Simulation summary

compound	symmetry	system	method	remark	result	measured
rhombohedral Fe2O3 (iron(III) oxide)	R-3c, #167	-	hybrid DFT (HSE06)	doubtful: the run may have ended in a false, metastable or unconverged electronic or spin state	maximum spin magnetic moment on a single atom 1.018 μB	ordered moment 5 μB (α, corundum, for Fe, approximate, neutron diffraction)
tetragonal Co1 Ni2 Ru1 Si8	I4/mmm, #139	-	optB88-vdW	-	DOS within ~0.4 eV of E_F 0.313 states/eV per atom	-
trigonal ordered Mg0.125Zn0.875S0.5Se0.5	P3m1, #156	-	r²SCAN+rVV10	-	enthalpy of formation -0.99 eV atom⁻¹	-
C15 TiCo2	-	Ta_Co defect, 1 out of 16	r²SCAN+rVV10	-	substitution energy 0.42 eV	-
titania-II(110) surface	-	film thickness 3.5 Å	HISS	-	conduction band minimum below the vacuum level 3.71 eV	TiO2 (phase not stated): electron affinity 4.8 eV (single crystal, (110) face, derived from measured work function minus bulk Fermi level depth, UPS and conductivity)
monoclinic CaAl2O4 (monocalcium aluminate)	P2_1/m, #11	Ce_Ca defect, 1 out of 4	PET-OMat-S+D3(BJ) (machine-learned potential)	-	substitution energy 1.86 eV	-
tetragonal C2 Nb2 V1	P4/mbm, #127	-	PET-MAD-S 1.6 (machine-learned potential)	-	bulk modulus 240 GPa	-
In4Ga3Te6Se	P-1	neutral In interstitial, 28-atom cell, from the pure elements	DFT (r2SCAN)	-	formation energy 0.90 eV	-
orthorhombic ordered Ta0.5Nb0.5W0.5Mo0.5	Cmm2, #35	Zr_Ta defect, 1 out of 9	DFT (r2SCAN)	-	a 3.224 Å; length of lattice vector b 4.624 Å; unit-cell parameter c 9.019 Å; average of the 8 shortest interatomic distances from the doping site 2.820 Å; ΔV_atom/V_atom 0.527 %	-
orthorhombic Ge1 Pt1 S1(100) surface	Pca2_1, #29	film thickness 5.9 Å	MVS	-	conduction band minimum below the vacuum level 4.45 eV	-
Ag3Cd	Pm-3m	-	SevenNet-l3i5 (machine-learned potential)	-	mean atomic volume 18.7 Å^3/atom	-
cubic Cl3 Fr1 Tl1(110) surface	Fm-3m, #225	film thickness 15.6 Å	r²SCAN+D4	-	conduction band minimum below the vacuum level 4.78 eV	-